DFT results

| Crystal | System | Theory | Remark | ¹⁷O quadrupolar coupling constant C_Q [MHz] |
|---|---|---|---|---|
| amorphous InGaZnO4 (cooled at 270 K/ps) | O atom (bonded to 1 In, 1 Ga and 2 Zn; 3.64 Å from the defect) at interstitial H (charge -1; as a hydroxyl; nearest metals Ga at 2.4 Å, In at 2.6 Å, In at 2.6 Å, Zn at 3.0 Å and Ga at 3.2 Å) | HSE06 on r²SCAN geometries | such values missed their lab check; a learned potential made the glass; it may ionize in a larger cell; metals trap two of the electrons, and in HSE06 such forms are almost never as stable as charge +1; includes a lasting rearrangement of the glass | 3.71 |